DFT results

We ran r2SCAN+rVV10 on Tl₂ZrBr₆ (R3̄) and found that its density is 5.69 g/cm³, its energy above competing phases is 5 meV/atom and its cohesive energy is 3.53 eV/atom.
We ran r²SCAN on Sr₃Ta₆Si₄O₂₆ (P6̄2m) and found that its energy of formation is -3.21 eV per atom.